{"compound": "LiCuSe", "space_group": "F-43m", "method": "SG4", "frequency of the lowest Γ-point optical mode (negative values denote imaginary frequencies) [cm^-1]": 134.2}
{"compound": "Nb2AuC", "space_group": "P63/mmc", "method": "r2SCAN meta-GGA", "frequency of the lowest Γ-point optical mode (negative values denote imaginary frequencies) [cm^-1]": 57.32}
{"compound": "ZrTiAs2O", "space_group": "C2/m", "method": "SevenNet-0 (machine-learned potential)", "frequency of the lowest Γ-point optical mode (negative values denote imaginary frequencies) [cm^-1]": 21.70}
{"compound": "Ir₃In₂Al", "space_group": "P4/mmm", "system": "ε_biax = +1.2% in the (001) plane", "method": "GGA-PBEsol", "frequency of the lowest Γ-point optical mode (negative values denote imaginary frequencies) [cm^-1]": 62.99}
{"compound": "CdSiF₆", "space_group": "R-3", "system": "ε_biax = +2% in the (10-10) plane", "method": "r2SCAN meta-GGA", "frequency of the lowest Γ-point optical mode (negative values denote imaginary frequencies) [cm^-1]": 115.1}
{"compound": "In₃Al₂P₄Sb", "space_group": "R3m", "method": "GGA-PBEsol", "frequency of the lowest Γ-point optical mode (negative values denote imaginary frequencies) [cm^-1]": 28.13}
{"compound": "Bi2Te3-type In₂Te₃", "system": "+2.4% strain applied along the [0001] axis", "method": "DFT-LDA", "frequency of the lowest Γ-point optical mode (negative values denote imaginary frequencies) [cm^-1]": 23.15}
{"compound": "PdCo₂InSb", "space_group": "P3m1", "method": "r2SCAN meta-GGA", "frequency of the lowest Γ-point optical mode (negative values denote imaginary frequencies) [cm^-1]": 82.20}
{"compound": "SrAg₂PbS₄", "space_group": "I-42m", "system": "-1.5% strain applied along the [100] axis", "method": "r2SCAN meta-GGA", "frequency of the lowest Γ-point optical mode (negative values denote imaginary frequencies) [cm^-1]": 58.16}
{"compound": "Rh₂CdIn", "space_group": "P4/mmm", "method": "HSE06 hybrid DFT", "frequency of the lowest Γ-point optical mode (negative values denote imaginary frequencies) [cm^-1]": 130.7}
{"compound": "CaPtF", "space_group": "R-3m", "method": "PET-MAD-S 1.6 (machine-learned potential)", "frequency of the lowest Γ-point optical mode (negative values denote imaginary frequencies) [cm^-1]": 68.58}
{"compound": "Pb₂SeTe", "space_group": "Pmm2", "method": "HISS", "frequency of the lowest Γ-point optical mode (negative values denote imaginary frequencies) [cm^-1]": -47.12}
{"compound": "MnPtAg", "space_group": "I4mm", "method": "MACE-MPA-0 (machine-learned potential)", "frequency of the lowest Γ-point optical mode (negative values denote imaginary frequencies) [cm^-1]": 111.3}
{"compound": "Sc₂PbSb", "space_group": "R-3m", "method": "r2SCAN meta-GGA", "frequency of the lowest Γ-point optical mode (negative values denote imaginary frequencies) [cm^-1]": 88.42}
{"compound": "BaSi2", "space_group": "P4332", "method": "PBEsol+D3", "frequency of the lowest Γ-point optical mode (negative values denote imaginary frequencies) [cm^-1]": 56.76}
{"compound": "MoCo", "space_group": "P4/mmm", "method": "PET-OMat-S (machine-learned potential)", "frequency of the lowest Γ-point optical mode (negative values denote imaginary frequencies) [cm^-1]": 177.6}